First-principles data

* otherwise Cl-covered Si(001)-2×1, reaction Si2H6(g) → SiH3* + SiH3* (dissociative adsorption) at the two atoms of one dimer (bare Si and bare Si), 2.36 nm² cell: transition-state theory on rev-vdW-DF2//r2SCAN+rVV10 (remark: r2SCAN+rVV10 missed its lab check on barriers) log10(k/s⁻¹) from the adsorbed state at 800 °C 9.8, log10(k/s⁻¹) from the adsorbed state at 1000 °C 10.2